We ran PBEsol on the (210) surface of Ta6AlSn (Pm-3) and found that its surface energy is 2.31 J/m². When the trigonal Cu1 Rh1 Te2(01-12) surface (P-3m1, No. 164) is calculated with r²SCAN, the surface energy is 0.41 J/m². We ran r²SCAN on the rhombohedral Ge1 Sn1 Te2(0001) surface (R-3m, No. 166) and found that its surface energy is 0.04 J/m². When the tetragonal Hf2 O3(001) surface (P-4m2, No. 115) is calculated with r²SCAN, the surface energy is 1.56 J/m².